Relaxed structures from a DFT study of Ce on Hf's site in HfZrO4 (P21)

They can include metastable forms and reference structures, such as a clean host or a free molecule. Learned potentials proposed many of the starting structures, and made any amorphous part.

A periodic cell (CeHf15O64Zr16), relaxed in r2SCAN:
96
Lattice="-0.0046 0 10.5321 10.0993 0 5.2652 -0.0023 10.1551 5.266" pbc="T T T"
O 2.205 0.763 1.984
Zr 1.172 2.568 2.479
Zr 3.893 0.017 2.823
O 2.895 3.258 3.349
O 0.205 1.272 3.876
O 5.249 1.286 3.871
O 0.182 6.333 3.863
O 0.196 3.812 4.066
O 2.874 0.737 4.597
O 7.9 0.732 4.566
O 2.853 5.82 4.563
Hf 3.879 2.551 5.095
Hf 1.177 0.008 5.434
Hf 6.23 0.005 5.433
Hf 1.171 5.084 5.433
O 2.196 3.275 5.953
O 7.253 3.283 5.955
O 2.231 8.19 6.04
O 4.858 1.281 6.465
O 9.836 1.321 6.535
O 4.846 6.345 6.463
O 4.868 3.811 6.664
O 2.153 0.711 7.207
O 7.192 0.688 7.191
O 2.124 5.719 7.22
O 7.201 5.783 7.187
Zr 1.186 2.565 7.719
Zr 6.249 2.556 7.725
Zr 6.212 7.625 7.724
Zr 1.176 7.588 7.769
Zr 3.903 0.036 8.04
Zr 8.921 0.02 8.069
Zr 3.864 5.087 8.062
Zr 8.916 5.085 8.053
O 7.957 3.239 8.598
O 2.901 3.26 8.609
O 2.884 8.335 8.629
O 7.888 8.32 8.609
O 0.101 1.318 9.047
O 5.29 1.296 9.125
O 0.165 6.34 9.145
O 5.225 6.363 9.133
O 0.195 3.817 9.33
O 5.264 3.837 9.318
O 0.194 8.888 9.337
O 5.239 8.898 9.333
O 7.911 0.737 9.835
O 2.98 0.822 9.792
O 2.845 5.826 9.835
O 7.893 5.807 9.826
Hf 8.928 2.542 10.363
Hf 3.91 2.593 10.363
Hf 3.872 7.624 10.364
Hf 8.891 7.587 10.358
Hf 6.215 0.018 10.687
Hf 1.166 5.08 10.7
Hf 6.216 5.096 10.703
O 2.2 3.276 11.228
O 7.246 3.288 11.225
O 7.232 8.347 11.225
O 2.2 8.357 11.252
O 4.859 1.294 11.73
O 9.905 1.27 11.711
O 9.889 6.331 11.732
O 4.844 6.357 11.737
O 4.871 3.831 11.932
O 9.907 3.805 11.927
O 4.858 8.887 11.931
O 9.88 8.836 11.961
O 7.188 0.72 12.444
O 2.15 5.789 12.457
O 7.203 5.793 12.45
Zr 6.226 2.562 12.994
Zr 1.165 7.624 12.987
Zr 6.235 7.632 12.996
Zr 8.881 0.003 13.292
Zr 3.855 5.087 13.332
Zr 8.908 5.08 13.329
O 7.926 3.26 13.874
O 7.932 8.323 13.88
O 2.821 8.408 13.947
O 5.225 6.359 14.391
O 0.094 8.824 14.517
O 5.242 3.823 14.592
O 5.24 8.903 14.576
O 7.887 5.822 15.095
Hf 8.921 2.54 15.62
Hf 3.902 7.604 15.614
Hf 8.91 7.628 15.628
Ce 1.234 10.114 15.908
Hf 6.221 5.078 15.965
O 7.234 8.368 16.494
O 9.894 6.36 16.995
O 9.922 3.836 17.192
O 4.849 8.901 17.185
O 9.904 8.891 17.179

A periodic cell (CeHf15O64Zr16, charge +2), relaxed in r2SCAN with forces of up to 0.38 eV/Å left:
96
Lattice="-0.0046 0 10.5321 10.0993 0 5.2652 -0.0023 10.1551 5.266" pbc="T T T"
Zr 1.136 2.641 2.472
O 2.883 3.271 3.344
O 0.231 1.258 3.832
O 0.169 6.305 3.846
O 5.32 1.28 3.895
O 0.195 3.806 4.042
O 2.838 0.769 4.448
O 2.82 5.871 4.527
O 7.976 0.691 4.591
Hf 3.884 2.557 5.08
Hf 1.181 0.009 5.422
Hf 6.287 -0.001 5.424
Hf 1.163 5.092 5.421
O 2.216 3.289 5.955
O 7.245 3.252 5.965
O 2.184 8.172 6.048
O 4.862 1.253 6.414
O 4.821 6.33 6.45
O 9.886 1.307 6.545
O 4.867 3.785 6.667
O 7.164 0.669 7.216
O 2.194 0.75 7.233
O 2.118 5.697 7.219
O 7.19 5.782 7.164
Zr 6.228 2.525 7.733
Zr 1.193 2.588 7.704
Zr 6.21 7.595 7.698
Zr 1.185 7.564 7.784
Zr 3.856 5.053 8.049
Zr 8.896 5.08 8.032
Zr 8.911 0.015 8.087
Zr 4.03 10.147 8.138
O 7.95 3.222 8.579
O 7.851 8.308 8.599
O 2.875 8.388 8.627
O 2.896 3.204 8.684
O 0.138 1.281 9.032
O 5.008 1.266 9.148
O 0.147 6.335 9.142
O 5.209 6.35 9.116
O 0.214 3.805 9.327
O 5.301 3.831 9.314
O 0.193 8.889 9.348
O 5.253 8.889 9.327
O 7.853 0.78 9.807
O 7.881 5.776 9.799
O 2.825 5.851 9.803
Hf 3.867 7.602 10.342
Hf 8.918 2.552 10.354
Hf 8.83 7.513 10.351
Hf 3.958 2.702 10.46
Hf 6.2 0.015 10.682
O 2.925 0.862 10.729
Hf 1.159 5.099 10.685
Hf 6.214 5.112 10.703
O 7.264 3.31 11.234
O 7.224 8.322 11.226
O 2.225 3.383 11.288
O 2.261 8.419 11.297
O 9.922 1.268 11.68
O 9.887 6.322 11.729
O 4.84 6.366 11.731
O 4.983 1.359 11.777
O 9.908 3.807 11.905
O 4.894 3.87 11.937
O 4.89 8.864 11.906
O 9.849 8.812 11.98
O 2.449 0.859 12.153
O 7.215 0.719 12.438
O 7.213 5.788 12.444
O 2.163 5.854 12.431
Zr 6.263 2.585 13
Zr 1.159 7.614 12.975
Zr 6.255 7.602 13.015
Zr 3.933 10.1 13.172
Zr 3.837 5.102 13.329
Zr 8.917 5.069 13.323
O 7.967 3.237 13.889
O 7.931 8.336 13.887
O 2.715 8.588 14.049
O 5.197 6.359 14.39
O 0.014 8.744 14.472
O 5.223 8.892 14.549
O 5.235 3.82 14.582
O 7.865 5.825 15.08
Hf 8.931 2.535 15.62
Hf 3.879 7.615 15.62
Hf 8.897 7.619 15.623
Ce 1.024 9.966 15.837
Hf 6.214 5.063 15.959
O 7.229 8.389 16.486
O 9.888 6.363 16.994
O 9.911 3.839 17.174
O 4.837 8.904 17.168
O 9.924 8.889 17.164
Zr 8.866 10.141 18.515

A periodic cell (CeHf15O64Zr16, charge -2), relaxed in r2SCAN with forces of up to 0.14 eV/Å left:
96
Lattice="-0.0046 0 10.5321 10.0993 0 5.2652 -0.0023 10.1551 5.266" pbc="T T T"
O 2.245 0.826 2.001
Zr 1.174 2.569 2.47
Zr 3.875 0.019 2.823
O 2.903 3.261 3.357
O 0.229 1.265 3.88
O 5.253 1.274 3.874
O 0.196 6.314 3.885
O 0.19 3.807 4.072
O 2.892 0.731 4.615
O 7.882 0.734 4.566
O 2.862 5.8 4.564
Hf 3.883 2.549 5.096
Hf 1.176 0.007 5.43
Hf 6.224 0 5.432
Hf 1.174 5.078 5.446
O 2.192 3.255 5.945
O 7.255 3.284 5.951
O 2.212 8.071 6.045
O 4.868 1.286 6.473
O 4.848 6.343 6.462
O 9.812 1.347 6.553
O 4.869 3.817 6.658
O 2.149 0.697 7.204
O 7.19 0.678 7.188
O 2.108 5.683 7.235
O 7.197 5.78 7.195
Zr 1.205 2.547 7.731
Zr 6.253 2.561 7.718
Zr 1.157 7.594 7.747
Zr 6.189 7.626 7.729
Zr 3.917 0.038 8.067
Zr 8.93 0.018 8.058
Zr 3.863 5.103 8.069
Zr 8.919 5.088 8.063
O 7.968 3.229 8.591
O 2.921 3.3 8.594
O 2.886 8.328 8.627
O 7.857 8.309 8.612
O 0.052 1.329 9.014
O 5.35 1.294 9.131
O 0.166 6.338 9.165
O 5.251 6.354 9.162
O 0.211 3.813 9.339
O 5.28 3.841 9.312
O 0.185 8.891 9.323
O 5.237 8.894 9.331
O 3.005 0.933 9.719
O 7.93 0.727 9.838
O 2.847 5.838 9.846
O 7.899 5.794 9.83
Hf 8.935 2.533 10.366
Hf 3.909 2.613 10.351
Hf 3.865 7.629 10.364
Hf 8.893 7.59 10.364
Hf 6.21 0.025 10.684
Hf 1.16 5.103 10.709
Hf 6.217 5.098 10.714
O 2.217 3.325 11.234
O 7.255 3.284 11.221
O 7.214 8.331 11.219
O 2.184 8.353 11.242
O 4.865 1.308 11.723
O 9.905 1.267 11.702
O 9.875 6.311 11.742
O 4.837 6.358 11.747
O 4.886 3.838 11.939
O 9.916 3.793 11.934
O 4.847 8.887 11.916
O 9.829 8.817 11.959
O 7.185 0.717 12.442
O 2.15 5.814 12.465
O 7.202 5.786 12.458
Zr 6.229 2.557 12.997
Zr 1.15 7.646 12.998
Zr 6.225 7.634 12.992
Zr 3.845 5.082 13.338
Zr 8.917 5.07 13.335
O 7.927 3.271 13.876
O 7.926 8.322 13.884
O 2.816 8.434 13.958
O 5.222 6.346 14.394
O 0.046 8.795 14.49
O 5.258 3.812 14.591
O 5.271 8.891 14.557
O 7.886 5.824 15.101
Hf 8.924 2.528 15.614
Hf 3.887 7.616 15.612
Hf 8.902 7.634 15.621
Ce 1.285 10.105 15.867
Hf 6.219 5.081 15.967
O 7.224 8.365 16.494
O 9.875 6.368 17.017
O 9.888 8.899 17.144
O 9.921 3.851 17.186
O 4.842 8.907 17.176
Zr 8.875 10.139 18.559

A periodic cell (CeHf15O64Zr16, charge -2, atomic moments summing to 1.7 μB), relaxed in r2SCAN with forces of up to 0.23 eV/Å left:
96
Lattice="-0.0046 0 10.5321 10.0993 0 5.2652 -0.0023 10.1551 5.266" pbc="T T T"
O 2.255 0.837 2.02
Zr 1.175 2.574 2.47
Zr 3.889 0.036 2.828
O 2.905 3.265 3.357
O 0.226 1.265 3.882
O 5.265 1.282 3.879
O 0.221 6.308 3.9
O 0.198 3.798 4.072
O 2.893 0.735 4.621
O 7.892 0.731 4.569
O 2.872 5.788 4.568
Hf 3.888 2.55 5.096
Hf 1.176 0.011 5.431
Hf 1.174 5.07 5.444
O 2.197 3.252 5.946
O 7.261 3.28 5.948
O 2.217 8.06 6.046
O 4.866 1.287 6.473
O 4.846 6.345 6.464
O 9.807 1.345 6.569
O 4.873 3.817 6.653
O 2.146 0.699 7.205
O 7.186 0.672 7.189
O 2.108 5.67 7.237
O 7.193 5.783 7.194
Zr 1.2 2.554 7.728
Zr 6.262 2.561 7.717
Zr 1.165 7.576 7.749
Zr 6.189 7.63 7.724
Zr 3.91 0.047 8.053
Zr 8.929 0.015 8.062
Zr 3.868 5.091 8.074
Zr 8.924 5.091 8.072
O 7.97 3.232 8.595
O 2.916 3.289 8.601
O 7.845 8.326 8.611
O 2.872 8.358 8.632
O 0.059 1.335 9.01
O 5.349 1.293 9.123
O 0.159 6.34 9.158
O 5.241 6.366 9.152
O 0.215 3.819 9.336
O 5.289 3.837 9.312
O 0.19 8.891 9.317
O 5.226 8.9 9.329
O 3.033 0.908 9.723
O 7.929 0.726 9.84
O 2.838 5.848 9.84
O 7.895 5.803 9.835
Hf 3.918 2.607 10.349
Hf 8.932 2.535 10.362
Hf 3.859 7.633 10.362
Hf 8.894 7.589 10.358
Hf 6.217 0.027 10.681
Hf 1.162 5.101 10.71
Hf 6.216 5.101 10.709
Hf 6.224 10.15 10.699
O 2.225 3.321 11.233
O 7.256 3.289 11.224
O 7.204 8.329 11.215
O 2.182 8.359 11.245
O 4.876 1.308 11.718
O 9.905 1.267 11.701
O 9.877 6.303 11.744
O 4.833 6.359 11.742
O 4.886 3.84 11.938
O 9.912 3.79 11.933
O 4.843 8.887 11.918
O 9.811 8.784 11.967
O 7.188 0.723 12.439
O 2.154 5.813 12.465
O 7.202 5.785 12.46
Zr 6.23 2.563 12.994
Zr 1.134 7.635 12.99
Zr 6.224 7.63 12.991
Zr 3.849 5.083 13.333
Zr 8.912 5.069 13.334
O 7.93 3.263 13.876
O 7.915 8.322 13.891
O 2.806 8.432 13.964
O 5.232 6.346 14.397
O 0.037 8.796 14.467
O 5.256 3.82 14.592
O 5.246 8.901 14.566
O 7.886 5.823 15.099
Hf 8.934 2.532 15.619
Hf 3.891 7.593 15.607
Hf 8.902 7.634 15.619
Ce 1.254 10.109 15.879
Hf 6.224 5.078 15.971
O 7.219 8.364 16.492
O 9.878 6.366 17.006
O 9.88 8.901 17.144
O 9.926 3.853 17.183
O 4.829 8.91 17.172
Zr 8.875 10.152 18.556

A periodic cell (CeHf15O64Zr16, charge -4, atomic moments summing to 1.7 μB), relaxed in r2SCAN with forces of up to 0.24 eV/Å left:
96
Lattice="-0.0046 0 10.5321 10.0993 0 5.2652 -0.0023 10.1551 5.266" pbc="T T T"
O 2.224 0.811 2.027
Zr 1.169 2.545 2.458
Zr 3.891 0.027 2.802
O 2.911 3.254 3.373
O 0.206 1.243 3.892
O 5.248 1.287 3.872
O 0.226 6.296 3.893
O 0.203 3.774 4.098
O 2.894 0.719 4.604
O 7.857 0.724 4.559
O 2.873 5.776 4.584
Hf 3.892 2.535 5.109
Hf 6.199 0.012 5.454
Hf 1.192 5.037 5.462
O 2.213 3.212 5.985
O 7.257 3.27 5.952
O 2.224 8.041 6.046
O 4.863 1.299 6.49
O 4.872 6.375 6.458
O 9.783 1.298 6.558
O 4.873 3.841 6.655
O 2.134 0.614 7.159
O 7.171 0.666 7.211
O 2.126 5.706 7.224
O 7.208 5.753 7.196
Zr 6.242 2.547 7.714
Zr 1.171 7.576 7.728
Zr 6.243 7.619 7.723
Zr 1.334 2.442 7.817
Zr 3.897 5.183 8.045
Zr 8.94 5.039 8.082
O 7.965 3.217 8.606
O 2.918 3.499 8.594
O 2.897 8.349 8.612
O 7.876 8.326 8.609
O 0.007 1.312 9.005
O 0.182 6.308 9.145
O 5.297 1.321 9.188
O 5.256 6.402 9.162
O 5.307 3.879 9.301
O 0.203 8.868 9.308
O 5.247 8.915 9.323
O 2.699 1.31 9.449
O 0.219 3.784 9.371
O 7.891 0.709 9.829
O 7.893 5.828 9.824
O 2.856 5.895 9.837
Hf 3.916 2.677 10.316
Hf 8.938 2.501 10.375
Hf 8.925 7.595 10.359
Hf 3.875 7.668 10.374
Hf 6.118 0.006 10.663
Hf 1.185 5.093 10.7
Hf 6.237 5.114 10.717
Hf 1.173 10.15 10.685
O 7.277 3.298 11.226
O 2.159 8.323 11.21
O 7.232 8.346 11.202
O 2.276 3.393 11.264
O 9.897 1.233 11.701
O 4.783 1.332 11.728
O 9.877 6.275 11.735
O 4.848 6.365 11.736
O 4.912 3.864 11.934
O 9.849 8.779 11.937
O 4.836 8.893 11.899
O 9.959 3.744 11.985
O 7.144 0.722 12.419
O 2.152 5.809 12.462
O 7.229 5.764 12.457
Zr 6.221 2.563 12.985
Zr 1.125 7.624 12.975
Zr 6.235 7.62 12.957
Zr 8.947 5.023 13.325
Zr 8.931 10.151 13.318
Zr 3.833 5.076 13.363
Zr 3.88 10.117 13.489
O 7.984 8.266 13.844
O 7.921 3.244 13.879
O 2.805 8.34 13.896
O 5.251 6.322 14.394
O 0.046 8.799 14.455
O 5.438 8.809 14.478
O 5.258 3.802 14.598
O 7.908 5.789 15.1
Hf 8.938 2.501 15.634
Hf 8.905 7.612 15.598
Hf 3.92 7.692 15.583
Ce 1.376 10.078 15.845
Hf 6.221 5.079 15.96
O 7.251 8.341 16.487
O 9.892 6.351 16.999
O 9.869 8.882 17.132
O 9.929 3.838 17.17
O 4.911 8.887 17.215
Zr 8.857 10.154 18.54

A periodic cell (CeHf15O64Zr16, charge -3, atomic moments summing to 0.9 μB), relaxed in r2SCAN with forces of up to 0.15 eV/Å left:
96
Lattice="-0.0046 0 10.5321 10.0993 0 5.2652 -0.0023 10.1551 5.266" pbc="T T T"
O 2.237 0.812 2.01
Zr 1.177 2.552 2.474
Zr 3.894 0.03 2.807
O 2.893 3.256 3.373
O 0.213 1.253 3.871
O 5.246 1.291 3.863
O 0.198 6.296 3.874
O 0.192 3.781 4.098
O 2.897 0.724 4.6
O 7.86 0.715 4.558
O 2.865 5.772 4.578
Hf 3.895 2.536 5.112
Hf 6.201 0.006 5.45
Hf 1.196 5.039 5.473
O 2.214 3.217 5.986
O 7.258 3.272 5.961
O 2.229 8.041 6.056
O 4.882 1.309 6.48
O 4.876 6.376 6.457
O 9.817 1.32 6.551
O 4.875 3.839 6.669
O 2.13 0.61 7.151
O 7.187 0.673 7.202
O 2.119 5.71 7.229
O 7.207 5.759 7.197
Zr 6.239 2.548 7.719
Zr 1.174 7.576 7.739
Zr 6.236 7.63 7.725
Zr 1.337 2.435 7.819
Zr 8.923 5.062 8.068
Zr 3.891 5.19 8.05
O 7.963 3.219 8.598
O 2.898 3.521 8.608
O 7.885 8.303 8.61
O 2.9 8.351 8.614
O 0.001 1.309 8.994
O 0.176 6.307 9.144
O 5.289 1.32 9.18
O 5.26 6.4 9.166
O 5.293 3.874 9.305
O 0.207 8.872 9.305
O 5.253 8.917 9.324
O 2.692 1.316 9.423
O 0.199 3.779 9.392
O 7.9 0.71 9.821
O 7.905 5.8 9.827
O 2.856 5.892 9.85
Hf 3.903 2.669 10.313
Hf 8.939 2.497 10.383
Hf 8.93 7.597 10.362
Hf 3.879 7.667 10.375
Hf 6.128 0.014 10.668
Hf 1.184 5.088 10.697
Hf 6.233 5.11 10.722
Hf 1.177 10.142 10.681
O 7.263 3.285 11.221
O 2.164 8.322 11.216
O 7.242 8.343 11.205
O 2.244 3.353 11.272
O 9.901 1.226 11.689
O 4.795 1.338 11.724
O 9.882 6.28 11.729
O 4.846 6.362 11.741
O 4.899 3.859 11.943
O 9.87 8.79 11.941
O 4.845 8.891 11.899
O 9.956 3.741 11.988
O 7.152 0.725 12.424
O 2.146 5.794 12.464
O 7.229 5.759 12.454
Zr 6.22 2.566 12.987
Zr 1.132 7.618 12.972
Zr 6.24 7.622 12.962
Zr 8.948 5.025 13.327
Zr 8.937 10.146 13.311
Zr 3.834 5.093 13.36
Zr 3.874 10.109 13.476
O 7.988 8.269 13.839
O 7.908 3.253 13.881
O 2.816 8.32 13.893
O 5.232 6.33 14.385
O 0.061 8.795 14.46
O 5.441 8.818 14.481
O 5.249 3.808 14.602
O 7.896 5.797 15.101
Hf 8.927 2.487 15.624
Hf 8.906 7.618 15.595
Hf 3.921 7.697 15.591
Ce 1.382 10.078 15.833
Hf 6.217 5.084 15.958
O 7.255 8.351 16.49
O 9.882 6.341 16.996
O 9.877 8.875 17.132
O 9.94 3.833 17.218
O 4.912 8.901 17.218
Zr 8.862 10.142 18.531

A periodic cell (CeHf15O64Zr16, charge -1, atomic moments summing to 0.9 μB), relaxed in r2SCAN with forces of up to 0.22 eV/Å left:
96
Lattice="-0.0046 0 10.5321 10.0993 0 5.2652 -0.0023 10.1551 5.266" pbc="T T T"
O 2.241 0.816 2.04
Zr 1.175 2.566 2.476
Zr 3.887 0.025 2.821
O 2.898 3.269 3.356
O 0.217 1.271 3.884
O 5.249 1.288 3.871
O 0.189 6.314 3.869
O 0.193 3.808 4.07
O 2.89 0.732 4.623
O 7.889 0.735 4.567
O 2.862 5.797 4.563
Hf 3.88 2.551 5.095
Hf 1.18 0.009 5.432
Hf 1.175 5.077 5.437
O 2.193 3.261 5.949
O 7.255 3.286 5.951
O 2.237 8.091 6.054
O 4.863 1.287 6.469
O 4.844 6.341 6.463
O 9.793 1.356 6.574
O 4.867 3.813 6.661
O 2.145 0.705 7.212
O 7.185 0.676 7.192
O 2.107 5.682 7.236
O 7.195 5.779 7.191
Zr 1.186 2.561 7.724
Zr 6.258 2.56 7.718
Zr 6.199 7.629 7.726
Zr 1.169 7.587 7.753
Zr 8.931 0.021 8.057
Zr 3.911 0.054 8.052
Zr 3.861 5.089 8.062
Zr 8.916 5.084 8.056
O 7.964 3.235 8.595
O 2.907 3.273 8.6
O 2.877 8.342 8.636
O 7.854 8.321 8.613
O 0.053 1.347 9.008
O 5.353 1.303 9.123
O 0.161 6.342 9.15
O 5.223 6.366 9.137
O 0.2 3.825 9.335
O 5.269 3.845 9.316
O 0.194 8.891 9.329
O 5.234 8.898 9.334
O 3.064 0.867 9.748
O 7.93 0.724 9.84
O 2.845 5.831 9.837
O 7.892 5.801 9.825
Hf 8.933 2.536 10.363
Hf 3.917 2.591 10.353
Hf 3.867 7.631 10.364
Hf 8.894 7.589 10.358
Hf 6.22 0.022 10.684
Hf 1.166 5.09 10.706
Hf 6.218 5.097 10.706
Hf 6.225 10.154 10.701
O 2.215 3.299 11.229
O 7.252 3.287 11.222
O 7.218 8.336 11.22
O 2.192 8.351 11.255
O 4.879 1.303 11.728
O 9.91 1.268 11.7
O 9.884 6.31 11.73
O 4.842 6.357 11.735
O 4.884 3.834 11.938
O 9.905 3.794 11.931
O 4.851 8.884 11.928
O 9.832 8.794 11.978
O 7.191 0.723 12.441
O 2.149 5.798 12.462
O 7.203 5.794 12.452
Zr 6.23 2.562 12.995
Zr 1.153 7.637 12.993
Zr 6.231 7.637 12.993
Zr 3.854 5.085 13.329
Zr 8.909 5.08 13.33
O 7.922 3.273 13.874
O 7.919 8.321 13.888
O 2.821 8.411 13.949
O 5.227 6.356 14.388
O 0.047 8.787 14.462
O 5.246 3.822 14.594
O 5.243 8.906 14.573
O 7.885 5.823 15.098
Hf 8.927 2.534 15.621
Hf 3.892 7.597 15.611
Hf 8.909 7.634 15.62
Ce 1.246 10.126 15.887
Hf 6.222 5.076 15.966
O 7.229 8.362 16.495
O 9.887 6.369 17.003
O 9.929 3.853 17.191
O 4.844 8.905 17.18
O 9.893 8.895 17.155
Zr 8.88 10.15 18.557

A periodic cell (CeHf15O64Zr16, charge +2), relaxed in r2SCAN with forces of up to 0.60 eV/Å left:
96
Lattice="-0.0046 0 10.5321 10.0993 0 5.2652 -0.0023 10.1551 5.266" pbc="T T T"
O 2.197 0.712 1.928
Zr 1.171 2.533 2.461
Zr 3.892 0.006 2.802
O 2.89 3.233 3.336
O 0.202 1.24 3.86
O 5.234 1.274 3.851
O 0.189 6.313 3.929
O 0.205 3.79 4.04
O 2.877 5.805 4.546
O 2.884 0.702 4.562
Hf 3.885 2.531 5.081
Hf 6.231 0.04 5.408
Hf 1.212 5.04 5.42
O 2.213 3.25 5.943
O 7.26 3.279 5.939
O 2.208 8.167 6.053
O 4.849 1.279 6.459
O 9.847 1.265 6.496
O 4.861 6.359 6.457
O 4.883 3.814 6.652
O 7.221 5.82 7.146
O 2.147 0.713 7.169
O 7.21 0.708 7.153
O 2.179 5.698 7.21
Zr 6.113 7.556 7.63
Zr 6.252 2.54 7.715
Zr 1.201 2.556 7.699
Zr 1.22 7.549 7.82
Zr 3.865 0.043 8.024
Zr 8.944 5.076 8.041
Zr 8.911 0 8.073
Zr 3.865 5.04 8.07
O 2.901 3.234 8.608
O 7.953 3.242 8.581
O 2.939 8.326 8.631
O 8.406 8.268 8.729
O 0.125 1.274 9.024
O 5.255 1.269 9.107
O 5.229 6.327 9.124
O 0.17 6.308 9.17
O 0.196 3.781 9.322
O 5.26 3.797 9.322
O 5.368 8.86 9.252
O 0.192 8.849 9.353
O 7.838 5.747 9.749
O 2.915 0.801 9.794
O 7.885 0.756 9.816
O 2.852 5.818 9.842
Hf 8.92 2.554 10.33
Hf 3.89 2.557 10.359
Hf 3.904 7.607 10.351
Hf 6.19 0.012 10.653
Hf 1.175 5.045 10.691
Hf 6.183 5.051 10.686
Hf 8.747 7.311 10.675
Hf 1.189 10.132 10.68
O 2.202 3.268 11.228
O 7.262 3.326 11.243
O 2.215 8.31 11.246
O 7.208 8.424 11.226
O 4.85 1.27 11.71
O 9.904 1.27 11.674
O 4.88 6.337 11.747
O 9.999 6.241 11.819
O 4.874 3.813 11.924
O 9.916 3.776 11.91
O 4.821 8.887 11.903
O 9.883 8.76 12.021
O 7.414 6.017 12.26
O 7.162 0.75 12.394
O 2.147 5.775 12.451
Zr 1.158 7.55 12.943
Zr 6.216 2.551 12.989
Zr 6.202 7.661 12.988
Zr 8.882 0.141 13.167
Zr 8.936 5.043 13.347
Zr 3.859 5.054 13.323
O 7.917 3.27 13.863
O 7.871 8.362 13.947
O 2.654 8.469 14.017
O 5.233 6.347 14.365
O 5.183 8.883 14.549
O 5.24 3.81 14.575
O 7.867 0.756 15.009
O 7.865 5.836 15.043
Hf 8.917 2.51 15.614
Hf 3.859 7.591 15.582
Hf 8.907 7.614 15.63
Hf 6.234 5.048 15.944
Ce 1.202 10.04 15.912
O 7.293 8.417 16.631
O 9.884 6.331 16.994
O 4.821 8.873 17.126
O 9.919 3.801 17.18
O 9.94 8.9 17.198
O 9.762 8.723 19.754
